## LuFeO3 orthoferrite
r2SCAN results
formation energy: -2.8 eV per atom

## SrCu2Sn2 (C2/m, #12)
r2SCAN results
formation energy: -0.4 eV per atom

## In3O4 (Fd-3m, #227)
HSE06 results
formation energy: -1.4 eV per atom

## spinel MnRh2O4
r²SCAN+U+rVV10 results
formation energy: -1.3 eV per atom

## Li2Ni3Sb2 (R3m, #160)
r2SCAN results
formation energy: -0.4 eV per atom

## Ra3SiO (Pnma)
HSE06 results
formation energy: -1.1 eV per atom

## jeppeite (K2Ti6O13)
HSE06 results
formation energy: -3.1 eV per atom

## YInTe2 (R-3m, #166)
HSEsol results
formation energy: -1.1 eV per atom

## luzonite-type Ga0.75Al0.25As
r²SCAN+rVV10 results
formation energy: -0.5 eV per atom

## SrFe2O6 (P-31m, #162)
r²SCAN+U results
formation energy: -1.6 eV per atom

## BaSrGdBiO6 (P-1, #2)
r2SCAN results
formation energy: -2.6 eV per atom

## Ni2Be (I4/mmm, #139)
PBEsol results
formation energy: -0.3 eV per atom

## Ca17PbGa18Se18S27 (P3m1, #156)
vdW-DF-cx results
formation energy: -1.3 eV per atom

## Ti3NbIn2 (Cmmm, #65)
r2SCAN results
formation energy: -0.2 eV per atom

## Ti3V2Ge3 (P63/mcm)
r2SCAN results
formation energy: -0.7 eV per atom

## Hf2CoGe2 (C2/m, #12)
r2SCAN results
formation energy: -0.6 eV per atom

## zinc-blende InN, no spin
r²SCAN+rVV10 results
formation energy: -0.1 eV per atom
measured: InN (P63mc): formation enthalpy -4.8 kcal/mol (298 K)

## HoRuGa3 (Pm-3m, #221)
r²SCAN+rVV10 results
formation energy: -0.7 eV per atom

## Y3BiSe2 (C2/m)
r2SCAN results
formation energy: -1.7 eV per atom

## Na3CuO2 (P4_2/mnm, #136)
r2SCAN results
formation energy: -1.2 eV per atom

## HfFeGe (P-62m, #189)
r2SCAN results
formation energy: -0.5 eV per atom

## Mn31AuN32 (I4/mmm, #139)
r2SCAN results
formation energy: -0.5 eV per atom

## Zr8C4N3 (C2/m, #12)
r2SCAN results
formation energy: -1.4 eV per atom

## Li3Cu8 (P-1, #2)
r2SCAN results
formation energy: 0.0 eV per atom